Calculated properties

Task: estimate the r²SCAN result for a (110) film of TaNi2Al (about 13 Å thick, with Co for the outermost Ni).
Answer: DOS within ~0.2 eV of EF 0.652 states/eV per atom

Q: What does LDA give for monoclinic Hf1 Se8 Ta1 Ti1 Zr1 (P2/m) (remark: doubtful: it includes the strain energy of another functional's geometry)?
A: The formation energy is -1.12 eV per atom.

Task: estimate the r²SCAN+rVV10 result for the (100) face of orthorhombic Ca2MgNi2 intermetallic (Immm) (8.3 Å thick layer).
Answer: vacuum work function 3.18 eV

Task: estimate the optB88-vdW result for the neutral V_C defect (site 2 of 2) in rhombohedral Hf7C3 (hafnium carbide) (R-3m) (supercell size: 30 atoms).
Answer: DOS within ~0.4 eV of EF 0.673 states/eV per atom

Task: estimate the r²SCAN result for the neutral V_Ti defect (6-fold site) in rhombohedral Bi1 C3 Ti4 (R-3m) (supercell size: 32 atoms, reference: pure elements).
Answer: ΔEf 6.69 eV

Q: What does PBEsol give for tetragonal CaPd4In2 intermetallic (I4/mcm)?
A: The DOS within ~0.4 eV of EF is 0.437 states/eV per atom, the C11 is 132.7 GPa, the C12 is 93.40 GPa, the C13 is 102.3 GPa, the C33 is 165.4 GPa and the C44 is 35.18 GPa.

Task: estimate the HISS result for the orthorhombic Ca1 F1 H1 O1(100) surface (Pmn21) (10.6 Å thick layer).
Answer: VBM depth below vacuum 7.66 eV

Task: estimate the r²SCAN result for a neutral Nb-on-Rh antisite in NbRhSi (Pnma) (24-atom cell).
Answer: mean radial shift ⟨Δr⟩ of the defect's first neighbours (negative if inward) 0.124 Å and maximum atomic displacement in the host lattice 0.156 Å

Task: estimate the PBEsol+DMFT result for the (100) face of orthorhombic CoNi3Cu2 intermetallic (Pmn21) (3.7 Å thick layer).
Answer: maximum dynamically screened moment of a d shell in the paramagnetic state 1.612 Bohr magnetons, maximum instantaneous local moment of a d shell 1.851 Bohr magnetons and ratio of the quasiparticle effective mass to the band mass 4.938

Q: What does PBEsol give for the Ge_Al defect (next to 6 Rh and 2 Ru) in orthorhombic RuRh5Al6 intermetallic (Immm) (1-in-12 replacement) (remark: doubtful)?
A: The substitutional energy is 1.37 eV.

Task: estimate the HSE06 result for the neutral V_Mg defect in tetragonal CaMg4Sn3 intermetallic (P4/mmm) (supercell size: 32 atoms).
Answer: DOS within ~0.4 eV of EF 0.186 states/eV per atom

Task: estimate the HISS result for a neutral Zn-on-Ir antisite in ZrIr2Zn (Fm-3m) (32-atom cell).
Answer: DOS within ~0.4 eV of EF 0.139 states/eV per atom

Q: What does PBEsol+DMFT give for V2Te (P4/nmm)?
A: The maximum dynamically screened moment of a d shell in the paramagnetic state is 0.361 Bohr magnetons and the maximum instantaneous local moment of a d shell is 1.973 Bohr magnetons.

Task: estimate the DD-RSH-CAM+SOC result for a neutral La-on-Au antisite in LaAuOS (Cmme) (32-atom cell).
Answer: computed largest Eg near the Fermi energy 1.005 eV and computed energy gap between occupied and unoccupied states 1.005 eV

Task: estimate the HSE06 result for the (110) face of tetragonal Mg4MnPd5 intermetallic (P4/mmm) (4.3 Å thick layer) (remark: not the ground state; doubtful).
Answer: DOS within ~0.2 eV of EF 0.294 states/eV per atom

Task: estimate the rSCAN result for the orthorhombic BeSiN2(010) surface (Pna21) (11.5 Å thick layer).
Answer: electron affinity 2.75 eV

Q: What does PBEsol give for the neutral C_i defect in monoclinic Pd3AgZn intermetallic (C2/m) (supercell size: 30 atoms, reference: pure elements)?
A: The ΔEf is 1.77 eV.

Task: estimate the r²SCAN result for the (010) face of monoclinic MgTl2Cl4 (magnesium thallium chloride) (C2/m) (9.5 Å thick layer).
Answer: VBM depth below vacuum 6.82 eV

Task: estimate the r²SCAN+D3(BJ) result for a sheet of Y2CBr2 (R-3m) (1 layer).
Answer: CBM effective mass 0.37 mₑ

Q: What does HSE06 give for a (100) film of FeGe2 (about 9 Å thick, with Si for the outermost Ge)?
A: The DOS within ~0.2 eV of EF is 0.401 states/eV per atom, the near-EF spin polarization is 11.18 % and the largest atomic spin magnetic moment is 2.631 Bohr magnetons.

Task: estimate the r²SCAN result for the (100) face of tetragonal SrAg2GaS4 (strontium silver gallium sulfide) (I-42m) (16.8 Å thick layer).
Answer: vacuum work function 6.20 eV

Q: What does PBEsol give for the Sn_Al defect (site 4 of 4) in monoclinic ordered Ga0.5Al0.5As0.125Sb0.875 (Cm) (1-in-12 replacement) (remark: doubtful)?
A: The substitutional energy is 0.77 eV.

Task: estimate the r²SCAN result for the neutral V_Pd defect in orthorhombic Fe3PtPd2 intermetallic (Pmmm) (supercell size: 36 atoms).
Answer: mean radial shift ⟨Δr⟩ of the defect's first neighbours (negative if inward) -0.041 Å and maximum atomic displacement in the host lattice 0.071 Å

Q: What does optB88-vdW give for orthorhombic Al2 Ba1 S2 Se2 (Cccm)?
A: The computed energy gap is 3.25 eV.